Calculated properties

hexagonal GaN, Feᵢ defect, charge +1, 3 unpaired electrons | r2SCAN | distance from Fe to Ga (the 4th to 6th nearest Ga): 2.52 Å | stretching force constant between Fe and Ga (the 4th to 6th nearest Ga): 3.7 eV/Å²